[PBEsol] alpha-cristobalite SiO2 (101) surface carrying 4.9 × 10¹⁴ single silanols/cm², band of the O-H stretch of weakly hydrogen-bonded OH bonded to Mo and Si (one mode per cell) at the reacting site after the step O-MoOCl3* + H → O-MoOCl2* + HCl (earlier: MoOCl4 binds at O-H and loses Cl as HCl), simulation cell of 1.6 nm² (remark: such values missed their lab check in r2SCAN+rVV10; the product may have lower forms): wave number (harmonic) = 3432 cm⁻¹